First-principles data

At the rSCAN level, HfMn₂Sb₂ (hafnium manganese antimonide) in I4/mmm shows a calculated E_gap of 0.0 eV.
At the HISS level, intermetallic TaCo₄Al₅ in P4/mmm (+0.5% (001) biaxial strain) shows a calculated E_gap of 0.0 eV.
According to ωB97X, osmium tetraoxide (OsO₄) in I4̄2m (at 4 GPa) has a calculated E_gap of 9.2 eV.
According to GGA-PBEsol, TiSnSe in P4/nmm has a calculated E_gap of 0.0 eV.
According to rVV10, zirconium disulphide (ZrS₂) in R3̄m has a calculated E_gap of 0.8 eV. As measured, ZrS2 (P-3m1) has a band gap of 1.82 eV.
At the DD-r²SCANH level, sodium sulfhydrate (NaHS) in Pmc2₁ shows a calculated E_gap of 6.0 eV.
At the HSE03 level, ScCuSe₂ (scandium copper selenide) in R3̄m shows a calculated E_gap of 1.8 eV.
At the r²SCAN level, PbCrS₂ (lead chromium sulfide) in P4/nmm shows a calculated E_gap of 0.0 eV.
At the HSE06 level, InAl3AsSb3 in Pmm2 shows a calculated E_gap of 1.2 eV.
According to PBEsol+DMFT, TcF6 in R-3 (at 4 GPa) has a calculated E_gap of 0.0 eV.
According to LDA, Ru₂As₃P in Pm (-2.4% (001) biaxial strain) has a calculated E_gap of 0.3 eV.
At the HSE06 level, Al₇Sb₅As₂ in R3m (-1% (0001) biaxial strain) shows a calculated E_gap of 1.2 eV.
According to PBEsol+D3(BJ), BaCdSbF in P4/nmm has a calculated E_gap of 0.2 eV.
According to mTASK, MnP-type palladium monosilicide in Pnma (+1.5% strain applied along the [010] axis) has a calculated E_gap of 0.0 eV. When unstrained PdSi (B31, Pnma) is measured, the band gap is 0 eV (a metal, no gap).
At the HSEsol level, Cu2NiSnO4 in P2/m (spins parallel) shows a calculated E_gap of 1.9 eV.
According to GGA-PBEsol, ZrTiMoO6 in Cm (on the lattice of HfZrMoO6) has a calculated E_gap of 0.0 eV.
At the HSE06 level, Sn₄S₆SeTe in R3m shows a calculated E_gap of 1.1 eV.
At the HSE06+D3 level, CB₄Cl₆O in R3m (at 0.5 GPa) shows a calculated E_gap of 5.4 eV.
According to HSEsol, a sheet of Hf2S3Se has a calculated E_gap of 1.6 eV.
According to HSE06, GaNbO4 in P-1 has a calculated E_gap of 5.1 eV.
According to optB86b-vdW, copper germanium telluride (Cu₂GeTe₃) in Imm2 (at 2 GPa) has a calculated E_gap of 0.0 eV.
According to GW (G0W0@HSE06), La2ScAlO6 in C2/m has a calculated E_gap of 5.9 eV.
At the B3LYP level, CaC2 in I4/mmm (+4.5% biaxial strain in the (001) plane, other dimensions held) shows a calculated E_gap of 3.5 eV.
According to GW (G0W0@HSE06), Pb2HfZrO6 in Fm-3m has a calculated E_gap of 3.1 eV.
At the optPBE-vdW level, CaLa₂MnO₆ (calcium lanthanum manganese oxide) in R3̄ shows a calculated E_gap of 1.9 eV.
According to PBEsol+DMFT, intermetallic ScTaRu in Pmmm has a calculated E_gap of 0.0 eV.
At the TPSS level, Sc2PtAl4Pb2 in I4/mmm shows a calculated E_gap of 0.0 eV.
At the WC level, Co₂ZrSi₂ (cobalt zirconium silicide) in I4/mmm (+3% (100) biaxial strain) shows a calculated E_gap of 0.0 eV.
According to HSE06, MgZn₂F₆ (magnesium zinc fluoride) in P3̄1m has a calculated E_gap of 6.9 eV.
According to LDA, intermetallic MoPt₂ in Immm (+2% (010) biaxial strain) has a calculated E_gap of 0.0 eV.
At the HSE12s level, intermetallic Pu₃Pb in P4mm shows a calculated E_gap of 0.0 eV.
At the GW (G0W0@HSE06) level, KSbI4 in C2/m (+0.75% biaxial strain in the (100) plane) shows a calculated E_gap of 2.8 eV.